First-principles data

GLLB-SC run on Ba3SnTe4 (Pmm2, No. 25) finished: calculated band gap E_g = 1.9 eV
DFT-PBEsol run on orthorhombic strontium molybdate(IV), [001] axis strained by +1.5%, remaining dimensions unchanged finished: calculated band gap E_g = 0.0 eV
r²SCAN+rVV10 run on Nb2SSe3 (P3m1) finished: calculated band gap E_g = 0.0 eV
hybrid DFT (HSE06) run on magnesium hexafluorotitanate (MgTiF6) (P-31c, No. 163), [0001] axis strained by +3%, remaining dimensions unchanged finished: calculated band gap E_g = 6.9 eV